formula & space group & case & method & result \\
\hline
trigonal Al3Pt2 & No. 164 & substitutional Pb on the Al site (11-fold site), on 1 of 27 sublattice sites & GGA-PBEsol & substitution energy 2.41 eV \\
Cs2Sr2AsBi & P4mm & - & HSE & lattice constant a 5.629 Å; lattice constant c 8.726 Å \\